First-principles data

At the PBE level, Pd3NiGe2Si2 (space group Pm) (+1.5% uniaxial strain along [100]) shows a maximum first-shell Ni–neighbour separation r_max of 2.499 Å and a mean lateral strain ε_lat of -0.557 %. According to PBEsol, Zn3Ni3Ge2 (space group Pm) (+1.5% biaxial strain in the (001) plane) has a maximum first-shell Ni–neighbour separation r_max of 2.752 Å and an ε⊥ (normal to the (001) plane) of -1.722 %. According to r²SCAN, ordered NiSi0.25Ge0.75 (space group Pm) (-2% biaxial strain in the (001) plane) has a maximum first-shell Ni–neighbour separation r_max of 2.880 Å and an ε⊥ (normal to the (001) plane) of 2.167 %. According to PBEsol, Sn2NiCu2Ag3 (space group Pmm2) (-1% biaxial strain in the (010) plane) has a maximum first-shell Ni–neighbour separation r_max of 2.897 Å and an ε⊥ (normal to the (010) plane) of 1.180 %.